First-principles data

[r2SCAN] cubic Laves phase NbCo₂, Sn-for-Co substitution, 1 in every 16 substituted: substitution energy = 0.36 eV
[r2SCAN] thortveitite (Sc2Si2O7) [C2/m], Gd substituting for Sc, 1 in 8 (remark: doubtful: it includes the strain energy of another functional's geometry): substitution energy = 0.01 eV
[rev-vdW-DF2] Ru₃Sn₇ [Im3̄m], Zn-for-Sn substitution (7-fold site), 1 in every 28 substituted (remark: doubtful: it includes the strain energy of another functional's geometry): substitution energy = 1.08 eV
[PBEsol] chalcopyrite CuAlS₂, Au-for-Al substitution, 1 in every 8 substituted: substitution energy = 3.41 eV